Computed values

compound  symmetry  case  theory  remark  result
amorphous Al2O3 surface bearing 7.2 OH groups per nm²  -  reaction HexSH → C6H13S* + H* (by S-H scission; HexSH = hexanethiol), 1.11 nm² surface unit cell  optB88-vdW//r2SCAN+rVV10  r2SCAN+rVV10 missed its lab check on barriers; one patch of a glass that a learned potential made; the slab has a lower form  TS energy relative to separated reactants -0.50 eV
low-density a-InGaZnO4 (ρ = 4.75 g/cm³)  -  In atom (bonded to 6 O; 3.32 Å from the defect) at interstitial H (charge -1; as H on metal; nearest metals In at 1.9 Å, Zn at 1.9 Å, In at 2.3 Å, Ga at 3.1 Å and In at 3.3 Å)  HSE06 on r2SCAN geometries  such values missed their lab check, which had only other elements; a learned potential made the glass; usually not the lowest form at this charge; includes a lasting rearrangement of the glass  ¹¹⁵In C_Q -143 MHz
Ru(0001): AlH3(N(CH3)3)* -> AlH2(N(CH3)3)* + H*  -  -  RPBE//rev-vdW-DF2  it probably has a faster way to split  activation energy from the adsorbed reactant 0.12 eV; apparent activation energy relative to the gas-phase reactant -2.91 eV
Al6Re  Cmcm  -  r2SCAN + SOC  not checked against measurements  areal ballistic conductance for transport normal to the (111) plane 0.254 ×10¹⁵ S/m²; mean ballistic G/A, averaged over all planes 0.257 ×10¹⁵ S/m²
the gas-phase dissociative electron attachment e⁻ + InMe2(SiH3) → InMe(SiH3) + CH3⁻  -  -  CCSD(T)//ωB97X-D3(BJ)  not checked against measurements  thermodynamic threshold energy at 0 K 2.62 eV
HfO2/nitrided SiO2 on Si(001)  -  Si atom (bonded to 4 Si at 2.31 to 2.47 Å; 0.0 Å from the defect's centre; 0.5 Å into the Si from the Si/SiO2 interface at the channel's upper face) at a Si dangling bond (backed by three Si) (charge -1; 0.5 Å into the Si from the Si/SiO2 interface at the channel's upper face) in a stack  HSE06  one small model of the interface  IAO atomic charge of silicon in the electronic ground state -0.17 e
the reaction IrH(CO)3* → Ir(CO)3* + H* on Ir(111)  -  -  optB88-vdW//rev-vdW-DF2  this method puts whole depositions too far uphill  energy change of the surface reaction, each species adsorbed on its own -0.17 eV
hydrogen interstitial (H_i) in a-In-Ga-Zn-O with In:Ga:Zn = 3:1:1  -  n = 32 electron-trap sites, EF = E_CBM  HSE06  a learned potential made the glass  fraction of sites for which q = +1 is the stable charge state 100 %
slab model of the orthorhombic Pca21 HfO2 (111) surface (free-standing, 3 cation layers)  -  polar axis: c, adsorbates: none  r2SCAN+rVV10  not checked against measurements; includes the effect of the field from its faces' net charge  surface excess energy per unit area relative to the parent crystal, averaged over both sides 1.679 J/m2; E − E(bulk monoclinic P21/c) 829.4 meV per cation
AlN  -  iron on the aluminum site, charge state -1, 4 unpaired electrons, free-carrier scattering neglected, defect concentration 1 × 10²⁰ cm⁻³, directionally averaged  r2SCAN + T-matrix and Boltzmann transport  this method missed its lab check on dopants that give free carriers; the defect's scattering is probably a little low; leaves out scattering by the defect's spin or reorientation  reduction in lattice thermal conductivity at 300 K 55 %; excess thermal resistivity at 300 K 3.6 m K/kW
amorphous In-Ga-Zn oxide (In:Ga:Zn = 3:2:1)  -  In atom (bonded to 5 O; to 6 O without the defect; 3.15 Å from the defect) at an O vacancy holding two H (charge +2; as one H on metal and a hydroxyl; the missing O was bonded to 2 In, 1 Ga and 1 Zn; nearest metals Ga at 1.9 Å, Zn at 2.4 Å, In at 2.7 Å, In at 3.0 Å and In at 3.7 Å)  r2SCAN  not checked against measurements; a learned potential made the glass; without the cell's charged background, about 0.2 eV higher per unit of positive charge; with the core hole its sign may differ  initial-state In 1s core-level shift (CLS) from the mean In binding energy in the defect-free film 0.51 eV; initial-state chemical shift of the In 1s XPS binding energy from the same atom's defect-free value 0.42 eV
rutile TiO2 with 1 Mg for Ti and 2 F for O in 8 formula units  -  lowest arrangement found, stress-free, space group C2/m, the ideal rutile cell's axes a ≤ b  r2SCAN+rVV10  not checked against measurements  a 4.613 angstrom; unit-cell dimension b 4.613 angstrom; length of lattice vector c 2.959 angstrom; volume per f.u. 31.47 Å3; largest deviation of α, β or γ from 90° 1.3 °